{"formula": "Ti4RuFe3", "sg": "P4/mmm, tetragonal", "xc": "GGA-PBEsol", "elastic modulus C33 [GPa]": 419.9, "elastic modulus C44 [GPa]": 76.98, "ν (Hill average)": 0.295, "aggregate compressional wave velocity VP [km s⁻¹]": 6.889, "isotropic aggregate VS [km s⁻¹]": 3.717, "ΘD (elastic) [K]": 527.2}
{"formula": "CaZn2GaAl", "case": "(100)-oriented slab, ~10 Å slab cut parallel to {100} of the tetragonal parent structure, with In occupying the outermost Al sites", "xc": "HSEsol", "work function [eV]": 4.1}
{"formula": "InGa3N3As (010) surface", "sg": "Cm, monoclinic", "case": "8.7 Å slab", "xc": "HISS", "calculated band-gap energy [eV]": 1.6}
{"formula": "Sc3CoAu2", "sg": "P4/mmm", "case": "Zr substituting for Sc (13-fold site), 1 in 12", "xc": "r²SCAN", "remark": "doubtful", "net spin magnetization integrated over the cell [Bohr magnetons]": 2.39}
{"formula": "MnZnGa2", "sg": "P4/mmm, tetragonal", "xc": "rev-vdW-DF2", "D(E) averaged from about 0.4 eV below to about 0.4 eV above EF [states/eV per atom]": 0.356, "maximum local spin moment [Bohr magnetons]": 2.829}
{"formula": "In3GaAl4As8", "sg": "Pm, monoclinic", "xc": "r²SCAN", "cell length a [Å]": 8.246, "length of lattice vector b [Å]": 4.122, "c-axis lattice parameter [Å]": 12.38}
{"formula": "Nb3Mo2Ru (010) surface", "sg": "Cmmm, orthorhombic", "case": "6.7 Å slab", "xc": "HSE", "remark": "doubtful: it includes the strain energy of another functional's geometry", "specific surface energy [J m-2]": 2.9}
{"formula": "Au7In6Sb2", "sg": "P-3m1", "case": "(10-10) surface, 7.9 Å film", "xc": "HSE", "work function [eV]": 4.5}